Calculated properties

B-niobium(V) oxide, selenium substitutional on oxygen (Se_O), on the 8f site with 2 Nb neighbours at a mean 1.94 Å / r2SCAN / closest selenium–oxygen distance, charge state +2 1.83 Å / displacement of Se from the lattice site in charge state +2 0.69 Å / closest selenium–niobium distance, charge state 0 2.29 Å / displacement of Se from the lattice site in charge state 0 0.49 Å